DFT results

[LC-ωPBE-D3(BJ)/SMD//B3LYP-D4] aqueous oxidation of the Si-Si bond of Si(SiH3)(OH)2-SiH3 (a cluster model of silicon) by H2O2 with F⁻, stepwise oxidation mechanism, with 3 additional explicit waters, etchant as a preformed complex at 1 M (remark: this method missed its lab check): maximum Gibbs energy rise from the reactants or any minimum to a later transition state at 25 °C = 79.1 kJ mol⁻¹, base-10 logarithm of the per-bond Eyring rate in s⁻¹ at 25 °C and a pre-associated etchant concentration of 1 mol L⁻¹ = -1.1
[HSE06-D3(BJ)//r2SCAN+rVV10] amorphous InGaZnO4 surface bearing 6.9 OH groups per nm², reaction O-H* + O-SiH3* → (O)2SiH2* + H2 (later ligand exchange; following O-H* + SiH3(NiPr2) → O-SiH3* + HNiPr2; the grafted Si is bonded to one O of the surface), 1.16 nm² surface cell (remark: not checked against measurements; may be largely strain; one patch of a glass that a learned potential made): ΔE_rxn (separated products) = -0.61 eV, ΔE_rxn (adsorbed products, before desorption) = -0.71 eV, desorption energy E_des (gaseous product) = 0.10 eV
[r2SCAN meta-GGA] additional H atom in a-Ru50Ta50, strongest binding site in one cell, Ta neighbor distances 1.95/1.97/1.98/2.08 Å (remark: a learned potential made the glass): vibrational frequency ν_min of H (lowest of 3 modes, fixed host) = 1143 cm^-1, H local vibrational mode (LVM) frequency (middle of three, fixed host) = 1221 cm^-1, ν_max of the three H modes (host fixed) = 1253 cm^-1
[PBE0-D3(BJ)//ωB97X-D3(BJ)] the gas-phase dissociative electron attachment e⁻ + SnH2(NH2) → SnH(NH2) + H⁻ (remark: not checked against measurements): 0 K thermochemical threshold energy = 0.91 eV
[r2SCAN+rVV10] antipolar Pbca-Hf0.5Zr0.5O2 with 6.25% of the host cations replaced by germanium, coherent with the (111) plane of the polar phase at +3% biaxial strain, in its own most stable orientation, one SQS supercell (Hf15Zr15Ge2O64) (remark: not checked against measurements): minimum pseudocubic lattice parameter = 5.074 Å, intermediate pseudo-cubic cell parameter = 5.106 Å, longest pseudocubic lattice parameter = 5.294 Å
[PBEsol + Boltzmann transport with a constant mean free path] Ca2Pd3Sb4 (I4/mmm), r2SCAN structure (remark: the same calculation in r2SCAN missed its lab check; may not be converged; so anisotropic that a polycrystal's value can lie far from the mean): nH(295 K) from the magnitude of the mean Hall coefficient = 2.94 ×10²² cm⁻³, μH/λ at 295 K (mean free path λ in nm) = 1.08 cm²/(V s)
[HSE06 on r2SCAN geometries] amorphous oxide of Ga and Zn in the atomic ratio 1:5, O atom (bonded to 1 Ga and 2 Zn; 3.72 Å from the defect) at interstitial H (charge -1; as H on metal; nearest metals Zn at 1.7 Å, Zn at 1.8 Å, Zn at 2.6 Å, Zn at 3.3 Å and Zn at 3.3 Å) (remark: such values missed their lab check; a learned potential made the glass; usually not the lowest form at this charge): ¹⁷O NMR quadrupolar coupling parameter C_Q = 4.15 MHz
[r2SCAN-D4/SMD//B3LYP-D4] OH⁻ attack on SiH(GeH3)F–H (molecular model of SiGe) in water with rupture of the Si–H bond, plus 3 explicit H2O, etchant conc. 1 M, proceeding associatively (remark: this method missed its lab check): Gibbs free energy of the reactant complex relative to the separated reactants at 25 °C = 32.2 kJ mol⁻¹, relative free energy ΔG of the adduct IM1 at 25 °C (separated reactants taken as zero) = -19.4 kJ mol⁻¹, relative Gibbs energy ΔG of INT2 (bond cleaved, incoming group bound to the central atom, 25 °C, separated reactants as zero) = 3.8 kJ mol⁻¹, ΔG of the product complex vs. separated reactants (25 °C) = -104.1 kJ mol⁻¹
[PBE0-D3(BJ)//ωB97X-D3(BJ)] gaseous MoF3(NH2)⁻, quartet, anion of: amidotrifluoromolybdenum (remark: the doublet is spin-contaminated, so the true gap may differ much): doublet–quartet electronic energy gap (ED − EQ) = 0.34 eV
[transition-state theory on optB88-vdW//r2SCAN+rVV10 (no better than guessing on published processes)] clean TiN(100) vs. a-SiO2 with 4.1 OH/nm², initial uptake of MoCl5 after the inhibitor thiophene (100 Pa; a full layer wherever it stays), precursor supplied at 10 Pa (remark: r2SCAN+rVV10 missed its lab check on sticking probabilities; first steps on ideal surfaces, not a film's selectivity; one patch of a glass that a learned potential made; the slab has a lower form; this approach missed its lab check on selectivity; uptake on SiO2 may be too low; uptake on TiN(100) is rough): log₁₀(r(TiN(100))/r(SiO2)), T = 250 °C = 0.0, log₁₀(r(TiN(100))/r(SiO2)), T = 400 °C = 0.4, log₁₀(r(TiN(100))/r(SiO2)), T = 550 °C = 1.0
[optB88-vdW//rev-vdW-DF2] Ru(10-11) with adsorbed NHNH (remark: the same calculation in rev-vdW-DF2 missed its lab check): surface binding energy of the adsorbate, Eb (negative if bound) = -3.32 eV, reaction energy of formation from gaseous NH3 and gaseous H2 = -0.15 eV
[LAK on r2SCAN geometries] amorphous multicomponent oxide with In, Ga and Zn cations in a mole ratio of 4:1:1, O atom (bonded to 3 In and 1 Ga; 3.32 Å from the defect) at an O vacancy holding one H (charge -1; as H on metal; the missing O was bonded to 2 In and 2 Ga; nearest metals Ga at 1.8 Å, Ga at 2.2 Å, In at 2.3 Å, In at 2.3 Å and Ga at 3.4 Å) (remark: such values missed their lab check; a learned potential made the glass; the structure isn't a minimum in HSE06; it may ionize in a larger cell; metals trap two of the electrons, and in HSE06 such forms are almost never as stable as charge +1): ¹⁷O NMR quadrupolar coupling parameter C_Q = -1.98 MHz
[B2GP-PLYP-D3(BJ)//ωB97X-D3(BJ)] the gas-phase dissociation IrCp(CO)(py) → IrCp(py) + CO, py: pyridine (remark: not checked against measurements): bond dissociation energy at 0 K = 1.32 eV
[r2SCAN+rVV10] OH-terminated α-cristobalite SiO2(101) (4.9 single silanols/nm²), etch step (*NH)(*O)2SiF + HCl(g) → (*O)2SiClF···*NH2 (HCl adding across the Si-N back bond; NH in place of one of the site's O neighbours), 1.63 nm² surface cell (remark: this method missed its lab check on barriers): activation barrier relative to the adsorbed state = 0.71 eV, energy of the TS referenced to the separated reactants = 0.35 eV, reverse activation barrier, Ea,rev = 0.08 eV
[rev-vdW-DF2] solid Ga(C4H10NO)(Me)2 (C4H10NO has SMILES CNCCC[O-]), molecular lattice, space group P21, primitive-cell Z = 2: closest approach of gallium and carbon atoms in different molecules = 4.21 Å
[r2SCAN+rVV10//rev-vdW-DF2] C5H5 adsorbate layer on the molybdenum (110) surface, surface cell area 1.75 nm² (remark: not checked against measurements; a forced packing, past saturation): ΔEf per adsorbate at 4.6 nm^-2 vs. CH4(g) and H2(g), mean = 5.15 eV
[r2SCAN meta-GGA] Σ61 (954)[-111] symmetric tilt grain boundary in fcc Cu (remark: a lower structure may exist): radius of the largest empty sphere, measured to the nearest atom center = 2.00 Å
[r2SCAN+rVV10] Ir(111) surface with a 1/4 ML (2×2) oxygen overlayer in fcc hollow sites, N atom (bonded to 3 Si, and to Ir of the surface) of intact adsorbed trisilylamine, 0.98 nm⁻² coverage (remark: at best metastable, as a reacted form is lower): d(N–Si) = 1.81 Å, N–Ir(surf) bond length = 2.37 Å, z − z(top heavy atom of the adsorbate-free surface) = 1.3 Å
[r2SCAN+rVV10] hydroxylated alpha-Al2O3 (0001) carrying 15.3 × 10¹⁴ bridging OH/cm², band of the O-H stretch of hydrogen-bonded OH bonded to two Al (2 modes per cell) at the reacting site before the step O-H* + HfCl4 → O-HfCl3* + HCl, cell area 1.4 nm² (remark: such values missed their lab check in r2SCAN+rVV10): intensity-weighted mean harmonic frequency = 3583 cm^-1, harmonic wavenumber after deuteration (H → D) = 2608 cm^-1
[HSE06-D3(BJ)//r2SCAN+rVV10] ZnF2(110), reaction Zn* + pyridine(g) → Zn(py)* (py = pyridine) at a top Zn atom (originally bonded to 5 F), 1.65 nm² surface cell (remark: not checked against measurements): energy of reaction for ligand uptake = -1.63 eV
[HSE06 hybrid DFT] SiO2 with incorporated nitrogen on Si(110), Si dangling bond (backed by three Si, a centre of the Pb family) near the interface, z = 0.8 Å into Si, with z = 0 at interface 1 (remark: one site in one model; this method failed its lab check): optical (vertical) transition level ε_opt(0→-1) above the valence band edge of Si = 1.30 eV, reorganization energy in the final charge state, q = 0 → -1 = 0.34 eV, optical (vertical) transition level ε_opt(-1→0) above the valence band edge of Si = 0.54 eV, reorganization energy in the final charge state, q = -1 → 0 = 0.42 eV, total mass-weighted displacement, 0/-1 = 2.9 amu^½ Å
[RPBE//rev-vdW-DF2] the reaction Al(Me-amd)I2* → Al(Me-amd)I* + I* on Al/Co-terminated CoAl(110), Me-amd: N,N'-dimethylacetamidinate (remark: this method puts whole depositions too far uphill; an adsorbate has partly split; a bond is so stretched that an adsorbate may be little more than its pieces): reaction energy with each species adsorbed separately = -0.45 eV
[r2SCAN meta-GGA] amorphous multicomponent oxide with In, Ga and Zn cations in a mole ratio of 4:2:3, O atom (neighbours Zn at 1.86 Å (which has 4 O), Zn at 1.88 Å (4 O), In at 2.05 Å (5 O); 2.45 Å from the defect) at interstitial H (charge -1; as H on metal; nearest metals In at 1.9 Å, In at 2.1 Å, In at 3.0 Å, Zn at 3.3 Å and Ga at 3.6 Å) (remark: not checked against measurements; a learned potential made the glass; usually not the lowest form at this charge; without the cell's charged background, about 0.2 eV higher per unit of positive charge; with the core hole its sign may differ): initial-state oxygen 1s core-electron binding energy minus its mean value in the film without defects = -0.60 eV, initial-state contribution to the O 1s binding energy shift, referenced to the same atom with no defect present = -0.41 eV
[r2SCAN + Boltzmann transport with a constant mean free path] orthorhombic GaPt2 (Pmma), r²SCAN geometry, b < c < a setting (remark: this method missed its lab check): nH(295 K) from the magnitude of the mean Hall coefficient = 0.541 ×10²² cm⁻³, μH/λ at 295 K (mean free path λ in nm) = 2.07 cm²/(V s)
[r2SCAN+rVV10] bare TiN(100), reaction [C4H9S]* + Mo(C6H6)2 → [C4H9S]Mo(C6H6)* + C6H6 at a full inhibitor layer of butanethiol (bound by BuSH → C4H9S* + ½ H2; 5.6 per nm²), less one molecule per cell,, 1.78 nm² cell (remark: not checked against measurements; a structure isn't fully relaxed; other bonds change too; the reference layer relaxed to a lower form): ΔE, separated reactants → separated products = -0.23 eV
[DD-PBE0 on HSE06 geometries] rutile (TiO2), Fe-for-Ti substitution, charge +2, spin 2, about Cs symmetry, nucleus: O with 1 Fe at 1.85 Å and 2 Ti at 1.97 to 1.99 Å, 1.85 Å from the atom with the most spin: Fermi contact hyperfine coupling a_iso of ¹⁷O = 0.61 MHz, electron–nuclear dipolar coupling constant T for ¹⁷O (A∥ = A_iso + 2T) = 2.76 MHz, electric quadrupole interaction constant eQV_zz/h of O-17 = -5.95 MHz, N↑ − N↓ in the atom's Voronoi cell = 0.004 electrons
[HSE06 ΔSCF on r2SCAN geometries] orthorhombic Si2N2O (Cmc2_1), complex formed by a F-for-O substitution and a Si vacancy defect, charge -3, atom: Si with 1 F at 1.58 Å and 3 N at 1.72 to 1.73 Å, 1.6 Å from the defect (remark: such values missed their lab check; the frozen core may make Si's shifts 10 to 20% too large): Si 2p core-level shift (CLS) referenced to the ideal bulk crystal = -1.19 eV
[DFT-LDA] perovskite BiAlO3, stress-free, space group R3c, pseudocubic axes a ≤ b ≤ c (remark: the same calculation in PBEsol on the r2SCAN+rVV10 structure missed its lab check): optical dielectric constant ε_opt (E ∥ a) = 6.23, optical dielectric constant along the b axis = 6.25, ε^∞_cc = 6.25
[HSE06 on r2SCAN geometries] amorphous oxide of In and Zn in the atomic ratio 1:1, Zn atom (bonded to 4 O; 3.41 Å from the defect) at an O vacancy (charge 0; the missing O was bonded to 1 In and 3 Zn; nearest metals In at 1.7 Å, Zn at 1.7 Å, Zn at 1.7 Å, Zn at 2.6 Å and Zn at 3.3 Å) (remark: such values missed their lab check; a learned potential made the glass): C_Q (e²qQ/h) of ⁶⁷Zn = -9.5 MHz
[PBE0-D3(BJ)//ωB97X-D3(BJ)] gas-phase dissociative ionization e⁻ + WF5(NHtBu) → WF5⁺ + NHtBu + 2 e⁻ (remark: not checked against measurements): 0 K thermochemical threshold energy = 12.23 eV
[r2SCAN+rVV10//rev-vdW-DF2] W(CO)5* on Si-terminated t-WSi2(112) (remark: the same calculation in rev-vdW-DF2 missed its lab check): formation energy relative to W(s), CH4(g), H2O(g) and H2(g) = 9.67 eV
[LAK on r2SCAN geometries] amorphous oxide of In and Zn in the atomic ratio 1:2, O atom (bonded to 1 In and 3 Zn at 1.91 to 2.18 Å) (the higher in coupling of 2 such), pristine, quenched model 1 (remark: such values missed their lab check; a learned potential made the glass): ¹⁷O NMR quadrupolar coupling parameter C_Q = 3.92 MHz